Simulation summary

[HISS] emplectite BiCuS2, under 1.5 GPa: calculated band gap = 1.6 eV [experiment: BiCuS2 (Pnma) at ambient pressure: band gap 1.65 eV]